First-principles data

MFM capacitor at V = 0 (film: Pca21 HfO₂ (001), both electrodes: Mo (110)), 8 cation planes thick, bcc Mo strained to fit the film, abrupt single-domain model, polarization counted from cubic fluorite, with 1/2 N added for each outermost cation at its top interface, polarized toward the top interface by PBEsol on r2SCAN+rVV10 geometries (remark: not checked against measurements; includes any change in the interface's reconstruction) -> energy change from the stoichiometric interface (relative to N2 at 0 K, uncorrected) -2.11 eV per N added